Simulation summary

PET-MAD-S 1.6 (machine-learned potential) gives neutral hydrogen at an interstitial site in La9ScSn2 (space group P4/mmm) (24-atom cell, from the pure elements) a formation energy of -0.89 eV.
MACE-MPA-0 (machine-learned potential) predicts that a neutral Rh vacancy in CaRh2O6 (space group P-31m) (27-atom cell, from the pure elements) has a formation energy of 5.45 eV.
PBEsol predicts that a neutral Mg vacancy (next to 10 Mg and 2 Mn) in Mg14MnGa (space group P-6m2) (48-atom cell, from the pure elements) has a formation energy of 1.02 eV.
HSE06 predicts that a neutral missing sulfur atom (next to 2 In and 2 Sc) in In2S4Sc (space group Imma) (28-atom cell, from the pure elements) (remark: doubtful: it includes the strain energy of another functional's geometry) has a formation energy of 1.58 eV.
PET-OMat-S (machine-learned potential) predicts that a neutral N vacancy (next to 1 Hf and 5 Ti) in HfTi4C2N3 (space group C2/m) (30-atom cell, from the pure elements) has a formation energy of 2.78 eV.
r²SCAN predicts that a neutral missing zinc atom (3-fold site) in MgO6WZn2 (space group R3) (40-atom cell, from the pure elements) (remark: doubtful: it includes the strain energy of another functional's geometry) has a formation energy of 5.43 eV.
HSE06 gives a neutral missing silicon atom in BaCuSi (space group P4/nmm) (24-atom cell, from the pure elements) (remark: doubtful: it includes the strain energy of another functional's geometry) a formation energy of 0.98 eV.
HSE06 predicts that a neutral missing cesium atom in CsCu3S2 (space group P-3m1) (36-atom cell, from the pure elements) (remark: doubtful: it includes the strain energy of another functional's geometry) has a formation energy of 3.82 eV.
LDA gives a neutral missing yttrium atom (site 1 of 2) in GaTe5Y6 (space group C2/m) (36-atom cell, from the pure elements) (remark: doubtful: it includes the strain energy of another functional's geometry) a formation energy of 1.93 eV.
r2SCAN+SOC predicts that neutral interstitial indium in Ag9GaIn2 (space group P4/mmm) (24-atom cell, from the pure elements) (remark: doubtful: it includes the strain energy of another functional's geometry) has a formation energy of 3.19 eV.
HSE06+D3(BJ) predicts that a neutral Nb-on-Mo antisite in Nb2MoSe6 (space group P-1) (36-atom cell, from the pure elements) (remark: doubtful: it includes the strain energy of another functional's geometry) has a formation energy of -1.07 eV.
r2SCAN+D4 predicts that neutral phosphorus on the aluminum site (site 5 of 6) in Al3N2P (space group Cm) (36-atom cell, from the pure elements) has a formation energy of 4.12 eV.
MACE-MPA-0 (machine-learned potential) predicts that a neutral Si vacancy (site 2 of 3) in La2Au3AgSi4 (space group P-4m2) (30-atom cell, from the pure elements) has a formation energy of 0.30 eV.
SevenNet-l3i5 (machine-learned potential) predicts that a neutral missing iron atom in Cr2FePt9 (space group P4/mmm) (48-atom cell, from the pure elements) has a formation energy of 0.51 eV.
PBEsol+D3(BJ) gives a neutral missing lithium atom (site 1 of 2) in Cs2GaLi3O4 (space group Ibam) (40-atom cell, from the pure elements) (remark: doubtful: it includes the strain energy of another functional's geometry) a formation energy of 4.25 eV.
PBEsol predicts that a neutral Mn-on-Ni antisite in Mn3Fe3Ni (space group R3m) (28-atom cell, from the pure elements) (remark: doubtful) has a formation energy of 0.01 eV.